[optB88-vdW//rev-vdW-DF2] heterogeneous reaction MoCl₄(gas) + 2 H₂(gas) → Mo(solid) + 4 HCl(gas) (remark: this method missed its lab check, putting depositions too far uphill): ZPE-uncorrected reaction energy (electronic energies only) = 0.80 eV, Gibbs free energy of reaction at 200 °C and 1 bar partial pressure of each gas = 0.23 eV, Gibbs free energy of reaction at 300 °C and 1 bar partial pressure of each gas = 0.10 eV, Gibbs free energy of reaction at 400 °C and 1 bar partial pressure of each gas = -0.02 eV
[RPBE//rev-vdW-DF2] reaction 1/2 [RhCl(CO)2]2(g) → Rh(s) + 1/2 Cl2(g) + 2 CO(g) (remark: this method missed its lab check, putting depositions too far uphill): ZPE-uncorrected reaction energy (electronic energies only) = 2.57 eV, Gibbs free energy of reaction at 200 °C and 1 bar partial pressure of each gas = 1.13 eV, Gibbs free energy of reaction at 300 °C and 1 bar partial pressure of each gas = 0.85 eV, Gibbs free energy of reaction at 400 °C and 1 bar partial pressure of each gas = 0.59 eV
[optB88-vdW//rev-vdW-DF2] the reaction Ru(Me-amd)2(CO)2(g) → Ru(s) + 2 CH3NC(CH3)NCH2(g) + 2 CO(g) + H2(g), Me-amd: N,N'-dimethylacetamidinate (remark: this method missed its lab check, putting depositions too far uphill): ZPE-uncorrected reaction energy (electronic energies only) = 4.64 eV, Gibbs free energy of reaction at 200 °C and 1 bar partial pressure of each gas = 1.40 eV, Gibbs free energy of reaction at 300 °C and 1 bar partial pressure of each gas = 0.82 eV, Gibbs free energy of reaction at 400 °C and 1 bar partial pressure of each gas = 0.25 eV
[rev-vdW-DF2] the reaction Ir(acac)3(g) + 69/4 O2(g) → Ir(s) + 15 CO2(g) + 21/2 H2O(g), acac: acetylacetonate (remark: this method missed its lab check, putting depositions too far uphill): ZPE-uncorrected reaction energy (electronic energies only) = -71.20 eV, Gibbs free energy of reaction at 200 °C and 1 bar partial pressure of each gas = -75.68 eV, Gibbs free energy of reaction at 300 °C and 1 bar partial pressure of each gas = -76.65 eV, Gibbs free energy of reaction at 400 °C and 1 bar partial pressure of each gas = -77.62 eV
[optB88-vdW//rev-vdW-DF2] the reaction 4/3 AlH3(N(CH3)3)(g) + 1/2 [RhCl(CO)2]2(g) → RhAl(s) + 1/3 AlCl3(g) + 4/3 N(CH3)3(g) + 2 CO(g) + 2 H2(g) (remark: this method missed its lab check, putting depositions too far uphill): ZPE-uncorrected reaction energy (electronic energies only) = -1.32 eV, Gibbs free energy of reaction at 200 °C and 1 bar partial pressure of each gas = -3.84 eV, Gibbs free energy of reaction at 300 °C and 1 bar partial pressure of each gas = -4.32 eV, Gibbs free energy of reaction at 400 °C and 1 bar partial pressure of each gas = -4.80 eV